Calculated properties

compound & space group & case & functional & nearest-neighbour Ba–O distance, charge state +3 [Å] & off-centre displacement of the Ba atom at charge +3 [Å] & nearest-neighbour Ba–O distance, charge state +1 [Å] & off-centre displacement of the Ba atom at charge +1 [Å] & nearest-neighbour Ba–O distance, charge state -1 [Å] & off-centre displacement of the Ba atom at charge -1 [Å] \\
\hline
ordered inverse spinel Zn2SnO4 & P4122, #91 & barium-on-tin substitution & DFT-HSE06 & 2.48 & 1.16 & 2.33 & 1.54 & 2.34 & 0.46 \\